Computed values

1. CsRbLi2SiO4 [P-1]: DFT-r2SCAN (remark: doubtful: two programs disagree under PBEsol) hole mass (harmonic mean over directions) 3.973 m_e
2. Ga3AlBAs5 [Cm]: r²SCAN+D3(BJ) hole mass (harmonic mean over directions) 0.170 m_e